We ran hybrid DFT (HSE06) on cesium sodium uranium chloride (Cs3Na2UCl9) (P-3m1) and found that its calculated E_gap is 3.20 eV. When lithium silver uranium telluride (Li3AgU2Te6) (C2/m) is calculated with hybrid DFT (HSE06), the calculated E_gap is 1.29 eV. When rubidium sodium neptunium oxide (RbNaNpO4) (I4mm) is calculated with hybrid DFT (HSE06), the calculated E_gap is 3.64 eV. We ran hybrid DFT (HSE06) on CuCdCr4S8 (F-43m) and found that its calculated E_gap is 0.00 eV. When BSe (R-3m) is calculated with hybrid DFT (HSE06), the calculated E_gap is 2.65 eV. When the Sr-Au-Zn compound Sr2Au5Zn5 (Pmmm) is calculated with DFT (r2SCAN), the calculated E_gap is 0.00 eV. When niobium vanadium ruthenium antimonide (NbVRu2Sb2) (Pm) is calculated with hybrid DFT (HSE06), the calculated E_gap is 1.01 eV. When magnesium scandium sulfide (MgSc2S3) (Pnma) is calculated with hybrid DFT (HSE06), the calculated E_gap is 0.00 eV. When nickel manganese chloride (NiMn5Cl12) (C2/m) is calculated with hybrid DFT (HSE06), the calculated E_gap is 3.78 eV. When titanium iridium bismuth antimonide (Ti2Ir2BiSb) (Pm) is calculated with hybrid DFT (HSE06), the calculated E_gap is 1.64 eV. When Mn2FeCuN (P4/mmm) is calculated with DFT (r2SCAN), the calculated E_gap is 0.00 eV. When ScPTe (Pmm2) is calculated with hybrid DFT (HSE06), the calculated E_gap is 0.00 eV. We ran DFT (r2SCAN) on Ce3Mn2P2N3 (I4/mmm) and found that its calculated E_gap is 0.00 eV. When PuH2Cl (R-3m) is calculated with hybrid DFT (HSE06), the calculated E_gap is 3.24 eV. We ran DFT (r2SCAN) on scandium magnesium oxide (Sc6Mg3O) (R-3m) and found that its calculated E_gap is 0.00 eV. When C15H19AgBrN3O (P-1) is calculated with hybrid DFT (HSE06), the calculated E_gap is 3.80 eV.